Calculated properties

crystal, system, functional, remark, result
CoCp(CO) adsorbed on Si-terminated CoSi2(111), -, rev-vdW-DF2, this method missed its lab check, "formation energy taking Co(s), CH₄(g), H₂O(g) and H₂(g) as the reference states 6.21 eV"
amorphous gallium zinc oxide (1:5 Ga:Zn) with one O replaced by F, "at an O site originally bonded to Zn at 1.90 Å, Zn at 1.95 Å, Zn at 1.99 Å, Zn at 2.06 Å, Fermi level at the conduction band minimum, against ½F2 and ½O2", DD-PBE0, a learned potential made the glass; not checked against measurements; one site in one model; includes a lasting rearrangement of the glass, "E_form, charge state -1 -0.05 eV"
Mo(C₂H₅)F/Mo(110) adsorption system, -, optB88-vdW//rev-vdW-DF2, the same calculation in rev-vdW-DF2 missed its lab check, "formation energy taking Mo(s), CH₄(g), HF(g) and H₂(g) as the reference states -0.07 eV"
"CH₂NH₂(ads) on HfSi(210) (Si-term., b < c < a)", -, optB88-vdW//rev-vdW-DF2, the same calculation in rev-vdW-DF2 missed its lab check, "ΔEf (vs. CH₄(g), NH₃(g), H₂(g)) 0.48 eV"
W(CH₂) on tetragonal WSi₂(112) with Si termination, -, RPBE//rev-vdW-DF2, the same calculation in rev-vdW-DF2 missed its lab check, "energy of formation from W(s), CH₄(g) and H₂(g) 1.70 eV"
SiICH2CHCH2 adsorbed on Si-terminated PtSi(011) (axes b < a < c), -, optB88-vdW//rev-vdW-DF2, the same calculation in rev-vdW-DF2 missed its lab check, "formation energy (gas-phase reference states: CH₄, SiH₄, HI, H₂) 0.19 eV"
chlorine interstitial (Cl_i) in a-In-Ga-Zn-O with In:Ga:Zn = 1:3:2, "mean over sites, Fermi level at the conduction band minimum, against ½Cl2", DFT (r2SCAN), a learned potential made the glass; not checked against measurements, "E_form, charge state -1 -1.05 eV"
O-site Cl dopant in amorphous InGaZnO (In/Ga/Zn = 2/2/1), "at an O site originally bonded to In at 2.12 Å, Zn at 2.13 Å, In at 2.19 Å, In at 2.25 Å, Fermi level at the conduction band minimum, against ½Cl2 and ½O2", HSE06 (relaxed in HSE06), a learned potential made the glass; not checked against measurements; one site in one model; includes a lasting rearrangement of the glass, "E_form, charge state -1 3.43 eV"
COOH on CH₂CHCH₂/Rh(111) at a precoverage of 3.0 CH₂CHCH₂/nm², 1.01 nm² cell, RPBE//rev-vdW-DF2, the same calculation in rev-vdW-DF2 missed its lab check on clean surfaces, "ΔEf (vs. H₂O(g), CH₄(g), H₂(g)) 2.30 eV; ΔE_ads relative to the clean surface (positive = weaker adsorption) 0.29 eV"
Ru(tmm) adsorbed on Ru(0001) precovered with 11.8 O per nm², "1.02 nm² cell, tmm: trimethylenemethane", optB88-vdW//rev-vdW-DF2, the same calculation in rev-vdW-DF2 missed its lab check on clean surfaces, "energy of formation from Ru(s), CH₄(g) and H₂(g) 4.89 eV"
Cl interstitial in amorphous In-Zn-O (In:Zn = 1:5), "at a site where it rests at charge -1 as a chloride ion, with Cl bonded to Zn at 2.29 Å, In at 2.73 Å, Fermi level at the conduction band minimum, against ½Cl2", DD-PBE0, a learned potential made the glass; not checked against measurements; one site in one model; includes a lasting rearrangement of the glass, "E_form, charge state -1 -1.62 eV"
CH3C(CH2)CH2 adsorbed on Al/Sc-terminated Al3Sc(111), -, r2SCAN+rVV10//rev-vdW-DF2, the same calculation in rev-vdW-DF2 missed its lab check, ΔEf [CH₄(g)/H₂(g) reference] 3.32 eV
adsorbed SiClN(C(CH₃)(NCH₃))(CH₃) on the Ni/Si-terminated (111) surface of NiSi, -, r2SCAN+rVV10//rev-vdW-DF2, "the same calculation in rev-vdW-DF2 missed its lab check; some starts fell apart, so it may be short-lived", "E_f vs. CH₄(g), NH₃(g), SiH₄(g), HCl(g) and H₂(g) 1.64 eV"
CH2CC adsorbed on Sc/Si-terminated ScSi(010) (axes c < a < b), -, r2SCAN+rVV10//rev-vdW-DF2, the same calculation in rev-vdW-DF2 missed its lab check, ΔEf [CH₄(g)/H₂(g) reference] 4.09 eV
O interstitial defect in amorphous InGaZnO₄, "at a site where it rests at charge 0 as a peroxide ion, with O bonded to Ga at 1.96 Å, Zn at 2.07 Å, In at 2.38 Å, and O bonded to Ga at 2.05 Å, Ga at 2.12 Å, In at 2.38 Å, Fermi level at the conduction band minimum, against ½O2", DFT (r2SCAN), "a learned potential made the glass; not checked against measurements, and a related check on crystals missed; one site in one model; includes a lasting rearrangement of the glass", "E_form, charge state -2 -1.30 eV"
NHN/Ir(211) adsorption system, -, r2SCAN+rVV10//rev-vdW-DF2, the same calculation in rev-vdW-DF2 missed its lab check, ΔEf [NH₃(g)/H₂(g) reference] 1.03 eV
Cp adsorbed on Si-terminated hexagonal MoSi2(10-11), -, RPBE//rev-vdW-DF2, the same calculation in rev-vdW-DF2 missed its lab check, ΔEf [CH₄(g)/H₂(g) reference] 6.74 eV
F interstitial in amorphous In-Zn-O (In:Zn = 1:3), "at a site where it rests at charge -1 as a fluoride ion, with F bonded to Zn at 2.04 Å, Zn at 2.11 Å, In at 2.56 Å, Fermi level at the conduction band minimum, against ½F2", hybrid DFT (HSE06), a learned potential made the glass; not checked against measurements; one site in one model, "E_form, charge state -1 -3.11 eV"
SiClN(C(CH3)(NCH(CH3)2))(CH(CH3)2) adsorbed on Co/Si-terminated CoSi(100), -, optB88-vdW//rev-vdW-DF2, the same calculation in rev-vdW-DF2 missed its lab check, "E_f vs. CH₄(g), NH₃(g), SiH₄(g), HCl(g) and H₂(g) 3.41 eV"
CH₃N(C)CH₂C/Ni(111) adsorption system, -, rev-vdW-DF2, this method missed its lab check, "ΔEf (vs. CH₄(g), NH₃(g), H₂(g)) 4.20 eV"
F interstitial defect in amorphous Ga₂O₃, "at a site where it rests at charge -1 as a fluoride ion, with F bonded to Ga at 1.92 Å, Ga at 2.12 Å, Fermi level at the conduction band minimum, against ½F2", hybrid DFT (HSE06), a learned potential made the glass; not checked against measurements; one site in one model, "E_form, charge state -1 -3.71 eV"
Hf(NH)I on Hf/N-terminated HfN(100), -, rev-vdW-DF2, this method missed its lab check; the program warned about an electronic state, "formation energy taking Hf(s), HI(g), NH₃(g) and H₂(g) as the reference states -3.33 eV"
interstitial H near the interface of Al2O3 on As-terminated In0.5Ga0.5As(001), "0.3 Å into the amorphous Al2O3 from interface 2, the lower As-terminated (001) face of In0.5Ga0.5As against Al2O3, bonded to 1 O at charge +1, bonded to 2 Al at charge -1, Fermi level at the VBM of In0.5Ga0.5As, against H2 molecules", hybrid DFT (HSE06), "one site in one model; includes a wider rearrangement of the stack; the H stays a proton, with its electrons on the stack's own atoms; not checked against measurements", E_form(q = 0) 0.89 eV
F on O's site in amorphous Ga-Zn oxide (Ga:Zn = 2:1), "at an O site originally bonded to Zn at 1.93 Å, Ga at 1.93 Å, Ga at 1.95 Å, Zn at 2.08 Å, Fermi level at the conduction band minimum, against ½F2 and ½O2", hybrid DFT (HSE06), a learned potential made the glass; not checked against measurements; one site in one model; may include the glass's own relaxation, "E_form, charge state +1 -0.09 eV; E_form, charge state -1 0.22 eV"
near-interface oxygen vacancy in a-Al₂O₃/a-SiO₂, "1.2 Å into the amorphous Al2O3 from interface 1, at a site bonded to 3 Al, Fermi level at the VBM of amorphous Al2O3, against O2 molecules", DFT (r2SCAN), one site in one model; a nearby site is lower; a lower state of another sort isn't counted; includes a wider rearrangement of the stack; a lower structure may be missing; not checked against measurements, E_form(q = +2) 1.22 eV
C₂H₅* on Al-terminated θ-CuAl₂(001) with 10.9 O* per nm² already present, 1.46 nm² cell, r2SCAN+rVV10//rev-vdW-DF2, the same calculation in rev-vdW-DF2 missed its lab check on clean surfaces; the surface itself rearranges; an adsorbed state may be short-lived; the layer has a lower arrangement that the search missed; may include a further rebuilding of the surface, ΔEf [CH₄(g)/H₂(g) reference] 0.40 eV; ΔE_ads relative to the clean surface (positive = weaker adsorption) -0.61 eV
CH₃C/Cu(111) adsorption system, -, rev-vdW-DF2, this method missed its lab check, ΔEf [CH₄(g)/H₂(g) reference] 2.84 eV
"CH₃C(CH)O adsorbed on RhSi(011) (MnP type, b < a < c setting) with Si termination", -, r2SCAN+rVV10//rev-vdW-DF2, the same calculation in rev-vdW-DF2 missed its lab check, "ΔEf (vs. CH₄(g), H₂O(g), H₂(g)) 2.23 eV"
interstitial Cl in amorphous Ga-Zn oxide (Ga:Zn = 5:1), "at a site where it rests at charge -1 as a chloride ion, with Cl bonded to Ga at 2.38 Å, Ga at 2.44 Å, Zn at 2.82 Å, Fermi level at the conduction band minimum, against ½Cl2", DFT (r2SCAN), a learned potential made the glass; not checked against measurements; one site in one model, "E_form, charge state -1 -1.44 eV"
Cl on O's site in amorphous In-Ga-Zn oxide (In:Ga:Zn = 1:1:2), "at an O site originally bonded to Ga at 1.90 Å, Zn at 2.08 Å, In at 2.09 Å, Zn at 2.25 Å, Fermi level at the conduction band minimum, against ½Cl2 and ½O2", hybrid DFT (HSE06), a learned potential made the glass; not checked against measurements; one site in one model; includes a lasting rearrangement of the glass, "E_form, charge state -1 2.65 eV"
MoO(NH₂)Cl₂/β-Mo₂N(001) (mixed Mo/N termination), -, r2SCAN+rVV10//rev-vdW-DF2, the same calculation in rev-vdW-DF2 missed its lab check, "energy of formation from Mo(s), HCl(g), NH₃(g), H₂O(g) and H₂(g) -6.22 eV"
interstitial O near the interface of amorphous Al2O3 on amorphous InGaZnO4, "5.3 Å into the amorphous InGaZnO4 from interface 2, bonded to 1 Ga + 1 O + 1 Zn at charge +2, bonded to 1 Ga + 2 In at charge -2, Fermi level at the VBM of amorphous InGaZnO4, against O2 molecules", HISS, one site in one model; not checked against measurements, E_form(q = +1) -0.77 eV; E_form(q = 0) 1.08 eV; E_form(q = -1) 3.89 eV